Simulation summary

Q: What does r²SCAN give for CaIrZnAl (space group Amm2)?
A: The density of states at the Fermi level with spin-orbit coupling is 0.41 per eV per atom and the cohesive energy per atom with spin-orbit coupling (SOC) is 3.94 eV/atom.

Q: What does r2SCAN+rVV10 give for monoclinic AgNiTe4 (space group P2/m)?
A: The density of states at the Fermi level with spin-orbit coupling is 0.51 per eV per atom.

Task: estimate the r²SCAN result for tetragonal LaScPt2Cu (space group I-4m2).
Answer: density of states at the Fermi level with spin-orbit coupling 0.48 per eV per atom and cohesive energy per atom with spin-orbit coupling (SOC) 5.36 eV/atom

Q: What does r²SCAN give for Zr3RhIr2Ga3 (space group P-62m)?
A: The density of states at the Fermi level with spin-orbit coupling is 0.49 per eV per atom.

Q: What does r²SCAN give for monoclinic V2Ni4Pt3 (space group C2/m)?
A: The density of states at the Fermi level with spin-orbit coupling is 0.78 per eV per atom and the cohesive energy per atom with spin-orbit coupling (SOC) is 5.12 eV/atom.

Q: What does r²SCAN give for tetragonal Sr2PdPt3As4 (space group P-4m2)?
A: The density of states at the Fermi level with spin-orbit coupling is 0.57 per eV per atom.

Task: estimate the r²SCAN result for rhombohedral Mg6PtIn (space group R-3m).
Answer: density of states at the Fermi level with spin-orbit coupling 0.28 per eV per atom

Task: estimate the r²SCAN result for hexagonal Hf2Cr3Si (space group P6_3/mmc).
Answer: density of states at the Fermi level with spin-orbit coupling 0.80 per eV per atom and cohesive energy per atom with spin-orbit coupling (SOC) 4.75 eV/atom

Task: estimate the r²SCAN result for tetragonal Hf4NiAs (space group I422).
Answer: density of states at the Fermi level with spin-orbit coupling 1.03 per eV per atom

Task: estimate the r²SCAN result for La4Ir2Zn (space group Cm).
Answer: density of states at the Fermi level with spin-orbit coupling 0.74 per eV per atom and cohesive energy per atom with spin-orbit coupling (SOC) 4.82 eV/atom

Q: What does r²SCAN give for MgZn2-type LuRe2?
A: The density of states at the Fermi level with spin-orbit coupling is 0.63 per eV per atom.

Q: What does r²SCAN give for Sc2HfIr3Ge3 (space group Amm2)?
A: The density of states at the Fermi level with spin-orbit coupling is 0.37 per eV per atom.

Q: What does r2SCAN+rVV10 give for monoclinic Ba6Bi2NSe (space group P2_1/c)?
A: The density of states at the Fermi level with spin-orbit coupling is 0.50 per eV per atom.

Task: estimate the r²SCAN result for tetragonal HfRu2IrB (space group P4/mmm).
Answer: density of states at the Fermi level with spin-orbit coupling 0.26 per eV per atom and cohesive energy per atom with spin-orbit coupling (SOC) 6.81 eV/atom

Task: estimate the r²SCAN result for monoclinic Hf4Nb2In3C3 (space group C2/c).
Answer: density of states at the Fermi level with spin-orbit coupling 0.42 per eV per atom

Task: estimate the r²SCAN result for monoclinic La3NiAu (space group C2/m).
Answer: density of states at the Fermi level with spin-orbit coupling 0.76 per eV per atom

Q: What does r²SCAN give for tetragonal YPt2Au (space group I4/mmm)?
A: The density of states at the Fermi level with spin-orbit coupling is 0.31 per eV per atom.

Task: estimate the r²SCAN result for tetragonal Ba2Pd5Sb (space group I4mm).
Answer: density of states at the Fermi level with spin-orbit coupling 0.48 per eV per atom

Task: estimate the r²SCAN result for hexagonal UCuSn (space group P6_3/mmc).
Answer: density of states at the Fermi level with spin-orbit coupling 0.44 per eV per atom

Q: What does r²SCAN give for orthorhombic Ba3Pt2Zn9 (space group Immm)?
A: The density of states at the Fermi level with spin-orbit coupling is 0.51 per eV per atom.

Q: What does r²SCAN give for monoclinic IrGa (space group C2/m)?
A: The density of states at the Fermi level with spin-orbit coupling is 0.62 per eV per atom.

Task: estimate the r2SCAN+rVV10 result for cubic GaCr2Te4 (space group Fd-3m).
Answer: density of states at the Fermi level with spin-orbit coupling 0.30 per eV per atom

Task: estimate the r²SCAN result for Rh5Pt2 (space group I4/mmm).
Answer: density of states at the Fermi level with spin-orbit coupling 1.38 per eV per atom and cohesive energy per atom with spin-orbit coupling (SOC) 5.23 eV/atom

Task: estimate the r²SCAN result for tetragonal LaNb2Ir2 (space group I4/mmm).
Answer: density of states at the Fermi level with spin-orbit coupling 0.61 per eV per atom and cohesive energy per atom with spin-orbit coupling (SOC) 6.50 eV/atom

Task: estimate the r²SCAN result for monoclinic Fe3NiPt6 (space group P2_1/m).
Answer: density of states at the Fermi level with spin-orbit coupling 0.59 per eV per atom and cohesive energy per atom with spin-orbit coupling (SOC) 5.16 eV/atom

Q: What does r²SCAN give for tetragonal YAu2ZnGa (space group I-4m2)?
A: The density of states at the Fermi level with spin-orbit coupling is 0.43 per eV per atom.

Q: What does r²SCAN give for orthorhombic Ba3InAlSn2 (space group Imm2)?
A: The density of states at the Fermi level with spin-orbit coupling is 0.36 per eV per atom.

Task: estimate the r²SCAN result for triclinic Rh2Ir7Pt (space group P-1).
Answer: density of states at the Fermi level with spin-orbit coupling 1.04 per eV per atom and cohesive energy per atom with spin-orbit coupling (SOC) 6.04 eV/atom

Task: estimate the r²SCAN result for YRh3Sn2 (space group P6/mmm).
Answer: density of states at the Fermi level with spin-orbit coupling 0.38 per eV per atom

Task: estimate the r²SCAN result for trigonal LiSr3Os2O9 (space group P-3m1).
Answer: density of states at the Fermi level with spin-orbit coupling 0.30 per eV per atom

Q: What does r2SCAN+rVV10 give for monoclinic In2USnTe4 (space group P2/m)?
A: The density of states at the Fermi level with spin-orbit coupling is 0.44 per eV per atom.

Q: What does r2SCAN+rVV10 give for LaZn3Sb3 (space group P63/mmc)?
A: The density of states at the Fermi level with spin-orbit coupling is 0.04 per eV per atom.